Computed values

| compound | functional | remark | result |
|---|---|---|---|
| IrF* on Al/Ir-terminated IrAl(110) | rev-vdW-DF2 | - | net Bader charge on the adsorbate -1.20 e; work function change on adsorption (one adsorbate per 1.02 nm²) 0.56 eV; highest harmonic wavenumber of the adsorbate 604 cm-1 |
| the gas-phase dissociative electron attachment e⁻ + Co(EtCp) → Co + EtCp⁻ | B2GP-PLYP-D3(BJ)//ωB97X-D3(BJ) | not checked against measurements | thermochemical threshold energy at 0 K 1.14 eV |